Calculations on one I atom filling a single Si vacancy 3.3 Å beneath the Ni/Si-terminated (010) facet of NiSi (axes b < a < c) with r2SCAN+rVV10 on rescaled rev-vdW-DF2 geometries (remark: the same calculation in rev-vdW-DF2 missed its lab check on pure metals) yield an energy to replace one silicon atom with iodine, referred to gaseous HI less half a molecule of H₂ and to solid silicon of 3.79 eV and an energy of the impurity at this site relative to the same kind of site 5.0 Å deep (negative means more stable here) of -0.08 eV.
With rev-vdW-DF2, we obtain for Sb substituting for one Si atom at a depth of 3.1 Å in Si-terminated PtSi(011) (axes b < a < c) (remark: this method missed its lab check on pure metals) a substitution energy of Sb for Si (Sb referenced to gas-phase SbH₃ minus 3/2 H₂, Si to solid Si) of 0.09 eV and an energy of the impurity at this site relative to the same kind of site 5.1 Å deep (negative means more stable here) of 0.01 eV.
With r2SCAN+rVV10 on rescaled rev-vdW-DF2 geometries, we obtain for the Mo_Al defect 2.2 Å beneath the Al/Ir-terminated (110) surface of IrAl (remark: the same calculation in rev-vdW-DF2 missed its lab check on pure metals) a Mo-for-Al substitution energy vs. solid molybdenum and aluminum of 2.73 eV and an energy of the impurity at this site relative to the same kind of site 4.4 Å deep (negative means more stable here) of -1.05 eV.
Calculations on substitutional Cl at the Si site 5.4 Å below the Sc-terminated ScSi(010) surface (axes c < a < b) with rev-vdW-DF2 (remark: this method missed its lab check on pure metals; run without spin, though it may be magnetic) yield an energy to replace one silicon atom with chlorine, referred to gaseous HCl less half a molecule of H₂ and to solid silicon of 0.87 eV.